Formula	Symmetry	Method	CIE L*	CIELAB red-green coordinate a*	CIE 1976 b* coordinate	C* value in CIELAB color space
La3Rh3Te4	I-43d	r²SCAN	68	7	2	7
monoclinic ZnInAl	P2₁/m, no. 11	r²SCAN	92	-1	-1	1
cubic CuHgCr₄S₈	F4̄3m, no. 216	r²SCAN	63	4	-4	6
cubic SrAu₂Bi	Fm3̄m, no. 225	r²SCAN+rVV10	80	11	3	11
tetragonal Mg₅Pd₃	I4/mcm, no. 140	r²SCAN	87	0.00	12	12
orthorhombic Ca₆Pd₅	Immm, no. 71	r²SCAN	84	-1	15	15
tetragonal Ca₂LaSbN	P4/mmm, no. 123	r²SCAN	52	-3	-15	15
orthorhombic NiPd	Cmcm, no. 63	r²SCAN	85	0.00	2	2
orthorhombic Zr₂AlSe	Cmcm, no. 63	r²SCAN	73	1	5	5
L10 AgAu	-	r²SCAN	94	-6	38	39
Rh4Si3As	Pm	r²SCAN	75	-1	-1	1
rhombohedral CaMg₂Zn₂Ga₂	R3̄m, no. 166	r²SCAN	81	0.00	-2	2
orthorhombic Cu₈Zn₂Al	Immm, no. 71	r²SCAN	89	2	20	20
tetragonal HfTi₂InN	P4/mmm, no. 123	r²SCAN	77	-7	-1	7
tetragonal Sr₂MgPd₃As₄	P4̄m2, no. 115	r²SCAN	63	17	7	18
orthorhombic YRuSb	Pnma, no. 62	r²SCAN	72	-1	2	2
rhombohedral SrIr₁₂B₆	R3̄m, no. 166	r²SCAN	79	1	0.00	1
tetragonal TiNbSi₂Sb₂	P4mm, no. 99	r²SCAN	77	-3	-3	4
tetragonal Sr₂Au₃Sn₄Bi	P4̄m2, no. 115	r²SCAN	80	1	0.00	1
tetragonal MgRu₂B₂	P4/mbm, no. 127	r²SCAN	77	-2	12	12
rhombohedral AgZn₆Ga₁₂	R3̄, no. 148	r²SCAN	92	0.00	1	1
tetragonal LaSc₂Ir₂	I4/mmm, no. 139	r²SCAN	74	-1	-6	6
Mg5ZnIn	P4/mmm	r²SCAN	92	1	-1	1
Rh3PdSn2	Pmc21	r²SCAN	79	1	4	4
tetragonal Sc₄Pd₁₅Bi	P4/mmm, no. 123	r²SCAN	81	-1	-8	8
orthorhombic IrAuB	Fddd, no. 70	r²SCAN	76	1	2	2
orthorhombic Pt₄Ag	Immm, no. 71	r²SCAN	88	0.00	5	5
monoclinic Sc₃Ag₈	C2/m, no. 12	r²SCAN	77	1	6	7
Y2Ni2Zn	Immm	r²SCAN	78	-1	-1	2
tetragonal Sc₅PdZn₄	P4/mmm, no. 123	r²SCAN	74	1	4	4
W5NiIr6	Immm	r²SCAN	83	0.00	2	2
trigonal Bi₄CuTe₇	P3̄m1, no. 164	r²SCAN+rVV10	84	0.00	-4	4